Calculated properties

α-quartz silica (P3221, no. 154), Be dopant on a Si site, charge -1, spin 1/2, about C1 symmetry, nucleus: O with 2 Si at 1.61 to 1.62 Å, 2.66 Å from the atom with the most spin by HSE06 -> atomic p spin population ρp (PAW sphere) 0.009 electrons
hafnon (hafnium silicate), Y dopant on a Hf site, q = 0, S = 1/2, approximately C1 symmetry by r2SCAN on HSE06 geometries (remark: the defect's images may have set the spin's place) -> net spin magnetization summed over all Hf sites -0.02 electrons, net spin magnetization summed over all O sites 1.03 electrons, net spin magnetization summed over all Si sites -0.01 electrons, net spin magnetization summed over all Y sites 0.00 electrons
amorphous oxide with a metal composition of In:Ga:Zn = 1:1:2, Zn atom (bonded to 4 O; to 5 O without the defect; 3.64 Å from the defect) at an O vacancy with one H 3.7 Å away (charge -1; as H on metal; the missing O was bonded to 2 Ga and 1 Zn; the metals nearest to the vacant site are Zn at 1.4 Å, In at 1.9 Å, Zn at 2.3 Å, Ga at 3.0 Å and Zn at 3.3 Å) by HSE06 on r2SCAN geometries (remark: such values missed their lab check; a learned potential made the glass; metals trap two of the electrons, and in HSE06 such forms are almost never as stable as charge +1) -> ⁶⁷Zn NMR quadrupolar coupling parameter C_Q -19.9 MHz
Ti2AlC (P63/mmc), cleavage on the (10-10) plane, MAX-phase structure, a corrugated cut whose sides interlock by 0.88 Å, with Al outermost on both sides by r2SCAN (remark: not checked against measurements; r2SCAN probably overstates the clean faces' magnetism) -> relaxed work of separation W_sep in the 1×1 surface cell (both surfaces combined) 4.16 J/m^2
diamond cubic silicon, Au–Cr defect pair (Au_Si–Cr_i), charge +1, spin 1, about C3v symmetry, nucleus: Si with 4 Si at 2.34 to 2.35 Å, 4.82 Å from the atom with the most spin, mean of 3 alike by HSE06 (remark: may be spin-contaminated; the isotropic part lacks core polarization) -> ²⁹Si isotropic hyperfine coupling constant -6.71 MHz, silicon-29 dipolar hyperfine coupling constant (A∥ − A_iso)/2 1.33 MHz
zircon (ZrSiO4), F–P defect pair (F_O–P_Si), charge +1, spin 1/2, about Cs symmetry, nucleus: F with 2 Zr at 2.09 to 2.23 Å and 1 O at 2.40 Å, part of the defect, 2.65 Å from the atom with the most spin by HSE06 (remark: this charge is never the stable one; in a test radical the isotropic part was over 25% off the all-electron value) -> smallest-magnitude ¹⁹F HFC tensor principal component -2.35 MHz, principal value of A(¹⁹F) with the second-largest magnitude -2.60 MHz, principal fluorine-19 hyperfine coupling of greatest magnitude 4.38 MHz, core-electron contribution A1c to the ¹⁹F Fermi contact term -0.31 MHz
the reaction Ti(N(CH3)2)4* + H* → Ti(N(CH3)2)3* + HN(CH3)2* on Si/Ti-terminated C54-TiSi2(131) (axes a < b < c) by r2SCAN+rVV10//rev-vdW-DF2 (remark: this method puts whole depositions too far uphill) -> reaction energy at infinite separation of the adsorbed species -1.89 eV
oxidation of the Si–Ge bond in the SiGe cluster model SiH(OH)2-GeH3 by H2SO5 in aqueous solution, multi-step oxidation pathway, 3 extra explicit waters, 1 mol L⁻¹ pre-associated etchant by ωB97M-V/SMD//B3LYP-D4 (remark: this method missed its lab check; ωB97M-V's barriers for Ge and SiGe are far above those from measured etch rates) -> gas-phase ΔEel part of the activation Gibbs energy at 25 °C 120.6 kJ mol⁻¹, continuum solvation contribution to the Gibbs energy of activation at 25 °C -86.2 kJ mol⁻¹, zero-point correction to the Gibbs free energy barrier at 25 °C -3.5 kJ mol⁻¹, thermal enthalpy component of the free energy barrier at 25 °C 2.3 kJ mol⁻¹, −TΔS‡ at 25 °C 46.5 kJ mol⁻¹
alpha-gallium(III) oxide, Fe dopant on a Ga site, 1 × 10^20 defects per cm^3, each with charge +2 and 3 unpaired electrons, no phonon scattering by free carriers by HSE06 (partly with r2SCAN force constants) + T-matrix and Boltzmann transport (remark: the same calculation in r2SCAN missed its lab check on dopants that give free carriers; leaves out scattering by the defect's spin or reorientation) -> average defect scattering rate of 1.5 THz phonons from mass contrast alone 0.010 ns⁻¹, average defect scattering rate of 2 THz phonons from mass contrast alone 0.035 ns⁻¹, average defect scattering rate of 3 THz phonons from mass contrast alone 0.24 ns⁻¹, average defect scattering rate of 4 THz phonons from mass contrast alone 1.5 ns⁻¹, average defect scattering rate of 6 THz phonons from mass contrast alone 4.2 ns⁻¹, average defect scattering rate of 8 THz phonons from mass contrast alone 6.0 ns⁻¹
amorphous In-Zn oxide (In:Zn = 1:3), O atom (bonded to 1 In and 3 Zn; 1.98 Å from the defect) at an O vacancy (charge +2; the missing O was bonded to 2 In and 2 Zn; nearest metals Zn at 2.1 Å, Zn at 2.5 Å, In at 2.5 Å, Zn at 2.9 Å and In at 2.9 Å) by r2SCAN (remark: not checked against measurements; a learned potential made the glass; includes a lasting rearrangement of the glass; without the cell's charged background, about 0.2 eV higher per unit of positive charge; with the core hole its sign may differ) -> O 1s XPS binding energy shift (initial-state approximation) referenced to the mean of all O sites in the defect-free film 0.14 eV, O 1s binding energy shift without final-state effects, relative to the same atom in the absence of the defect 0.28 eV
non-crystalline InGaZnO4, O atom (bonded to 2 In and 2 Zn; 2.78 Å from the defect) at an O vacancy with one H 2.3 Å away (charge -1; as H on metal; the missing O was bonded to 1 In and 2 Ga; the metals nearest to the vacant site are Ga at 1.5 Å, Zn at 1.6 Å, Zn at 2.3 Å, Ga at 2.5 Å and Ga at 3.0 Å) by r2SCAN (remark: such values missed their lab check; a learned potential made the glass; metals trap two of the electrons, and in HSE06 such forms are almost never as stable as charge +1) -> electric quadrupole coupling constant C_Q of the O-17 nucleus 2.26 MHz, electric field gradient asymmetry parameter 0.59
cubic boron arsenide (F-43m, no. 216), Ge dopant on a B site, defect charge of +1 by HSE06 (partly with r2SCAN force constants) + T-matrix (remark: not checked against measurements; from a small supercell, whose images affect the defect strongly) -> lowest resonant phonon-scattering frequency, sharp or broad, from the scattering phase shifts 3.9 THz
the reaction W((CH3)3CN)2(N(CH3)2)2* → W((CH3)3CN)2(N(CH3)2)* + N(CH3)2* on Si-terminated tetragonal WSi2(112) by RPBE//rev-vdW-DF2 (remark: the saddle has no imaginary mode on a rigid slab; the surface itself rearranges; the barrier may be too low, as DFT didn't follow the whole path) -> activation energy from the adsorbed reactant 0.21 eV, transition-state energy relative to the gas-phase reactant 0.18 eV
Ge(100)-(2×1)-H with H–Ge–Ge–H dimers, after uptake of 18.8 O per nm², 1.28 nm^2 surface supercell by HSE06//r2SCAN+rVV10 (remark: a rebuilt layer, which a real surface needn't reach; r2SCAN+rVV10 missed its lab check on level shifts) -> vacuum level offset between the modified and unmodified surfaces (modified minus unmodified), referenced to the bulk-like region of the slab 1.81 eV
one Sr atom on a free-standing octahedral (1T) ZrS2 monolayer missing one S atom from its upper face, activated state for permeation through the membrane by r2SCAN+rVV10 -> height above the mid-plane of the sheet 0.84 Å, net Bader charge of Sr 1.42 e, Sr magnetic moment (Hirshfeld) 0.00 μB, total spin moment of the cell 0.0 μB, r_min(Sr–S) 2.67 Å, r_min(Sr–Zr) 3.04 Å
bare AlN(10-10), ordered monolayer of the phosphonic acid C11H26NO3P (R-PO(OH)2 → RPO3H* + H*, R = 11-aminoundecyl, H* on a surface anion), 4.32 molecules per nm², 2 per cell by BEEF-vdW on rev-vdW-DF2 geometries (remark: not checked against measurements; protons moved, so the layer isn't quite the equation's product; the molecules pull a cation off the surface, and may etch it) -> energy of reaction per attached molecule starting from the unfunctionalised substrate and the gas (negative if downhill) -6.03 eV